Computed values

Compound, System, Theory, Remark, Result
CH3CH2CH2CH2(ads) → CH3CH2CH2CH(ads) + H(ads) on IrAl(110) with mixed Al/Ir termination, -, harmonic transition-state theory on r²SCAN+rVV10//rev-vdW-DF2, the same calculation in rev-vdW-DF2 missed its lab check on barriers, "base-10 logarithm of the forward reaction rate constant in s⁻¹ at 200 °C 8.3; base-10 logarithm of the forward reaction rate constant in s⁻¹ at 300 °C 9.2; base-10 logarithm of the forward reaction rate constant in s⁻¹ at 400 °C 9.9; log10 of the reverse rate coefficient in s⁻¹ per surface site at 300 °C, for unit coverages of the reacting species 7.2"
reaction Rh(EtCp)* + O* → Rh(cyclo[C(CHCH3)CHCHCHCH])* + OH* on Rh(211), -, harmonic transition-state theory on rev-vdW-DF2, this method missed its lab check on barriers, "log10 of the forward rate constant in site⁻¹ s⁻¹ at 200 °C and unit coverages 2.1; log10 of the forward rate constant in site⁻¹ s⁻¹ at 300 °C and unit coverages 4.1; log10 of the forward rate constant in site⁻¹ s⁻¹ at 400 °C and unit coverages 5.5; log10 of the reverse rate coefficient in s⁻¹ per surface site at 300 °C, for unit coverages of the reacting species 0.1"
the reaction AlH3* → AlH2* + H* on Al-terminated RuAl(100), -, harmonic transition-state theory on RPBE//rev-vdW-DF2, -, "base-10 logarithm of the forward reaction rate constant in s⁻¹ at 200 °C 5.3; base-10 logarithm of the forward reaction rate constant in s⁻¹ at 300 °C 6.6; base-10 logarithm of the forward reaction rate constant in s⁻¹ at 400 °C 7.6; log10 of the reverse rate coefficient in s⁻¹ per surface site at 300 °C, for unit coverages of the reacting species 8.7; log10 of the reactive sticking coefficient at 300 °C 0.0"
scission of SiH2CH2CHCH2* into SiHCH2CHCH2* and H* on the (011) face of IrSi terminated by Si (axes b < a < c), -, harmonic transition-state theory on rev-vdW-DF2, this method missed its lab check on barriers, "base-10 logarithm of the forward reaction rate constant in s⁻¹ at 200 °C 10.5; base-10 logarithm of the forward reaction rate constant in s⁻¹ at 300 °C 11.0; base-10 logarithm of the forward reaction rate constant in s⁻¹ at 400 °C 11.3; log10 of the reverse rate coefficient in s⁻¹ per surface site at 300 °C, for unit coverages of the reacting species 9.0"
reaction Cu(hfac)2* → Cu(CF3C(O)CC(CF3)O)(hfac)* + H* on Al-terminated θ-CuAl2(001), hfac: hexafluoroacetylacetonate, harmonic transition-state theory on rev-vdW-DF2, this method missed its lab check on barriers; the surface itself rearranges; it probably has a faster way to split, "base-10 logarithm of the forward reaction rate constant in s⁻¹ at 200 °C -8.8; base-10 logarithm of the forward reaction rate constant in s⁻¹ at 300 °C -4.9; base-10 logarithm of the forward reaction rate constant in s⁻¹ at 400 °C -2.2; log10 of the reverse rate coefficient in s⁻¹ per surface site at 300 °C, for unit coverages of the reacting species 0.1; log10 of the reactive sticking coefficient at 300 °C 0.0"
the reaction Ir(CH2CHCH2)3* → Ir(CH2CHCH2)2(CH2CHCH)* + H* on Ir(111), -, harmonic transition-state theory on r²SCAN+rVV10//rev-vdW-DF2, "the same calculation in rev-vdW-DF2 missed its lab check on barriers; the barrier may be too low, as DFT didn't follow the whole path; no saddle, as the path falls straight to the products", "base-10 logarithm of the forward reaction rate constant in s⁻¹ at 200 °C 10.2; base-10 logarithm of the forward reaction rate constant in s⁻¹ at 300 °C 10.5; base-10 logarithm of the forward reaction rate constant in s⁻¹ at 400 °C 10.7; log10 of the reverse rate coefficient in s⁻¹ per surface site at 300 °C, for unit coverages of the reacting species -15.9; log10 of the reactive sticking coefficient at 300 °C 0.0"
CH2CHC* dissociation to CHCHC* + H* at the (110) surface of molybdenum, -, harmonic transition-state theory on r²SCAN+rVV10//rev-vdW-DF2, the same calculation in rev-vdW-DF2 missed its lab check on barriers, "base-10 logarithm of the forward reaction rate constant in s⁻¹ at 200 °C 9.8; base-10 logarithm of the forward reaction rate constant in s⁻¹ at 300 °C 10.4; base-10 logarithm of the forward reaction rate constant in s⁻¹ at 400 °C 10.9; log10 of the reverse rate coefficient in s⁻¹ per surface site at 300 °C, for unit coverages of the reacting species 4.0"
reaction Al(CH3CH(CH2)CH3)3* + Ti(N(CH3)2)2Cl2* → Al(CH3CH(CH2)CH3)3Cl* + Ti(N(CH3)2)2Cl* on Al-terminated Al3Ti(110), -, harmonic transition-state theory on RPBE//rev-vdW-DF2, -, "log10 of the forward rate constant in site⁻¹ s⁻¹ at 200 °C and unit coverages 13.0; log10 of the forward rate constant in site⁻¹ s⁻¹ at 300 °C and unit coverages 13.1; log10 of the forward rate constant in site⁻¹ s⁻¹ at 400 °C and unit coverages 13.1; log10 of the reverse rate coefficient in s⁻¹ per surface site at 300 °C, for unit coverages of the reacting species 6.5"
surface step Al(Me-amd)(C2H5)2(ads) → Al(Me-amd)(C2H5)(ads) + C2H5(ads) on the Al/Sc termination of Al3Sc(111), "Me-amd: N,N'-dimethylacetamidinate", harmonic transition-state theory on r²SCAN+rVV10//rev-vdW-DF2, the same calculation in rev-vdW-DF2 missed its lab check on barriers, "base-10 logarithm of the forward reaction rate constant in s⁻¹ at 200 °C 6.9; base-10 logarithm of the forward reaction rate constant in s⁻¹ at 300 °C 7.9; base-10 logarithm of the forward reaction rate constant in s⁻¹ at 400 °C 8.6; log10 of the reverse rate coefficient in s⁻¹ per surface site at 300 °C, for unit coverages of the reacting species 3.5; log10 of the reactive sticking coefficient at 300 °C -0.7"
BHOH* dissociation to BOH* + H* at the (0001) surface of ruthenium, -, harmonic transition-state theory on optB88-vdW//rev-vdW-DF2, the same calculation in rev-vdW-DF2 missed its lab check on barriers; a bond is so stretched that an adsorbate may be little more than its pieces, base-10 logarithm of the forward reaction rate constant in s⁻¹ at 200 °C 13.0; base-10 logarithm of the forward reaction rate constant in s⁻¹ at 300 °C 13.1; base-10 logarithm of the forward reaction rate constant in s⁻¹ at 400 °C 13.1
the reaction NiI* → Ni* + I* on Ni/Si-terminated NiSi(111), -, harmonic transition-state theory on r²SCAN+rVV10//rev-vdW-DF2, the same calculation in rev-vdW-DF2 missed its lab check on barriers, "base-10 logarithm of the forward reaction rate constant in s⁻¹ at 200 °C 7.0; base-10 logarithm of the forward reaction rate constant in s⁻¹ at 300 °C 8.0; base-10 logarithm of the forward reaction rate constant in s⁻¹ at 400 °C 8.6; log10 of the reverse rate coefficient in s⁻¹ per surface site at 300 °C, for unit coverages of the reacting species 9.1"
*BH2OCH(CH2N(CH3)2)(CH3) → *dmap + *BH2 step on copper (111), dmap: 1-dimethylamino-2-propoxide, harmonic transition-state theory on r²SCAN+rVV10//rev-vdW-DF2, the same calculation in rev-vdW-DF2 missed its lab check on barriers, "base-10 logarithm of the forward reaction rate constant in s⁻¹ at 200 °C 1.7; base-10 logarithm of the forward reaction rate constant in s⁻¹ at 300 °C 3.7; base-10 logarithm of the forward reaction rate constant in s⁻¹ at 400 °C 5.0; log10 of the reverse rate coefficient in s⁻¹ per surface site at 300 °C, for unit coverages of the reacting species 8.7; log10 of the reactive sticking coefficient at 300 °C -4.3"
the reaction CHOH* → HCO* + H* on Co/Si-terminated CoSi2(110), -, harmonic transition-state theory on r²SCAN+rVV10//rev-vdW-DF2, the same calculation in rev-vdW-DF2 missed its lab check on barriers, "base-10 logarithm of the forward reaction rate constant in s⁻¹ at 200 °C 8.5; base-10 logarithm of the forward reaction rate constant in s⁻¹ at 300 °C 9.2; base-10 logarithm of the forward reaction rate constant in s⁻¹ at 400 °C 9.7; log10 of the reverse rate coefficient in s⁻¹ per surface site at 300 °C, for unit coverages of the reacting species 4.7"
dissociation of adsorbed SiH3N(CH3)2 into SiH2N(CH3)2* and H* on Si-terminated NiSi2(111), -, harmonic transition-state theory on optB88-vdW//rev-vdW-DF2, the same calculation in rev-vdW-DF2 missed its lab check on barriers, "base-10 logarithm of the forward reaction rate constant in s⁻¹ at 200 °C 8.9; base-10 logarithm of the forward reaction rate constant in s⁻¹ at 300 °C 9.4; base-10 logarithm of the forward reaction rate constant in s⁻¹ at 400 °C 9.7; log10 of the reverse rate coefficient in s⁻¹ per surface site at 300 °C, for unit coverages of the reacting species 6.0; log10 of the reactive sticking coefficient at 300 °C -1.0"
the reaction SiBr3N(CH3)2* → SiBr2N(CH3)2* + Br* on Si-terminated tetragonal WSi2(112), -, harmonic transition-state theory on optB88-vdW//rev-vdW-DF2, the same calculation in rev-vdW-DF2 missed its lab check on barriers, "base-10 logarithm of the forward reaction rate constant in s⁻¹ at 200 °C 6.8; base-10 logarithm of the forward reaction rate constant in s⁻¹ at 300 °C 7.9; base-10 logarithm of the forward reaction rate constant in s⁻¹ at 400 °C 8.7; log10 of the reverse rate coefficient in s⁻¹ per surface site at 300 °C, for unit coverages of the reacting species -5.7; log10 of the reactive sticking coefficient at 300 °C -1.8"
reaction Ta(cyclo[CCHCHCHCH])* → Ta* + cyclo[CCHCHCHCH]* on N-terminated ε-TaN(10-11), -, harmonic transition-state theory on r²SCAN+rVV10//rev-vdW-DF2, the same calculation in rev-vdW-DF2 missed its lab check on barriers; a much lower path may exist, "base-10 logarithm of the forward reaction rate constant in s⁻¹ at 200 °C -14.2; base-10 logarithm of the forward reaction rate constant in s⁻¹ at 300 °C -9.4; base-10 logarithm of the forward reaction rate constant in s⁻¹ at 400 °C -5.9; log10 of the reverse rate coefficient in s⁻¹ per surface site at 300 °C, for unit coverages of the reacting species 0.2"
reaction AlH2(Cp)* → AlH(Cp)* + H* on Al/Co-terminated CoAl(110), -, harmonic transition-state theory on RPBE//rev-vdW-DF2, -, "base-10 logarithm of the forward reaction rate constant in s⁻¹ at 200 °C 12.9; base-10 logarithm of the forward reaction rate constant in s⁻¹ at 300 °C 13.0; base-10 logarithm of the forward reaction rate constant in s⁻¹ at 400 °C 13.0; log10 of the reverse rate coefficient in s⁻¹ per surface site at 300 °C, for unit coverages of the reacting species 12.8; log10 of the reactive sticking coefficient at 300 °C 0.0"
"CH2NH2* → CHNH2* + H* on C49 TiSi2(021) (Si-terminated, a < c < b setting)", -, harmonic transition-state theory on optB88-vdW//rev-vdW-DF2, the same calculation in rev-vdW-DF2 missed its lab check on barriers, "base-10 logarithm of the forward reaction rate constant in s⁻¹ at 200 °C -0.2; base-10 logarithm of the forward reaction rate constant in s⁻¹ at 300 °C 2.1; base-10 logarithm of the forward reaction rate constant in s⁻¹ at 400 °C 3.8; log10 of the reverse rate coefficient in s⁻¹ per surface site at 300 °C, for unit coverages of the reacting species 5.4"
reaction Ru(acac)* + H* → Ru* + Hacac* on Ru/Si-terminated CsCl-type RuSi(110), "Hacac: acetylacetone (enol), acac: acetylacetonate", harmonic transition-state theory on RPBE//rev-vdW-DF2, "only an estimate, as no saddle converged", "log10 of the forward rate constant in site⁻¹ s⁻¹ at 200 °C and unit coverages -8.8; log10 of the forward rate constant in site⁻¹ s⁻¹ at 300 °C and unit coverages -5.1; log10 of the forward rate constant in site⁻¹ s⁻¹ at 400 °C and unit coverages -2.5; log10 of the reverse rate coefficient in s⁻¹ per surface site at 300 °C, for unit coverages of the reacting species 11.2"
dissociation of adsorbed C2H2 into 2 adsorbed CH on the Si-terminated NbSi2(10-12) surface, -, harmonic transition-state theory on r²SCAN+rVV10//rev-vdW-DF2, the same calculation in rev-vdW-DF2 missed its lab check on barriers, "base-10 logarithm of the forward reaction rate constant in s⁻¹ at 200 °C 3.9; base-10 logarithm of the forward reaction rate constant in s⁻¹ at 300 °C 5.5; base-10 logarithm of the forward reaction rate constant in s⁻¹ at 400 °C 6.7; log10 of the reverse rate coefficient in s⁻¹ per surface site at 300 °C, for unit coverages of the reacting species 1.9; log10 of the reactive sticking coefficient at 300 °C 0.0"
*RhCl(PF3)2 + *AlI3 → *Rh(PF3)2 + *AlClI3 on the mixed Al/Rh-terminated RhAl(110) surface, -, harmonic transition-state theory on r²SCAN+rVV10//rev-vdW-DF2, "the same calculation in rev-vdW-DF2 missed its lab check on barriers; only an estimate, as no saddle converged; further bonds break past the saddle", "log10 of the forward rate constant in site⁻¹ s⁻¹ at 200 °C and unit coverages 8.9; log10 of the forward rate constant in site⁻¹ s⁻¹ at 300 °C and unit coverages 9.5; log10 of the forward rate constant in site⁻¹ s⁻¹ at 400 °C and unit coverages 9.9; log10 of the reverse rate coefficient in s⁻¹ per surface site at 300 °C, for unit coverages of the reacting species 5.4"
SiH4* + Cl* → SiH3* + HCl* on the Si-terminated (10-11) surface of hexagonal MoSi2, -, harmonic transition-state theory on rev-vdW-DF2, this method missed its lab check on barriers, "log10 of the forward rate constant in site⁻¹ s⁻¹ at 200 °C and unit coverages -5.5; log10 of the forward rate constant in site⁻¹ s⁻¹ at 300 °C and unit coverages -2.4; log10 of the forward rate constant in site⁻¹ s⁻¹ at 400 °C and unit coverages -0.3; log10 of the reverse rate coefficient in s⁻¹ per surface site at 300 °C, for unit coverages of the reacting species 2.2"
the reaction Sc(acac)2* → Sc(acac)* + acac* on Sc/Si-terminated ScSi(010) (axes c < a < b), acac: acetylacetonate, harmonic transition-state theory on rev-vdW-DF2, "this method missed its lab check on barriers; the program warned about an electronic state; only an estimate, as no saddle converged", "base-10 logarithm of the forward reaction rate constant in s⁻¹ at 200 °C -8.3; base-10 logarithm of the forward reaction rate constant in s⁻¹ at 300 °C -4.6; base-10 logarithm of the forward reaction rate constant in s⁻¹ at 400 °C -2.0; log10 of the reverse rate coefficient in s⁻¹ per surface site at 300 °C, for unit coverages of the reacting species 11.1"
SiCl3* dissociation to SiCl2* + Cl* at the (0001) surface of cobalt, -, harmonic transition-state theory on RPBE//rev-vdW-DF2, -, "base-10 logarithm of the forward reaction rate constant in s⁻¹ at 200 °C 11.1; base-10 logarithm of the forward reaction rate constant in s⁻¹ at 300 °C 11.4; base-10 logarithm of the forward reaction rate constant in s⁻¹ at 400 °C 11.5; log10 of the reverse rate coefficient in s⁻¹ per surface site at 300 °C, for unit coverages of the reacting species 6.9"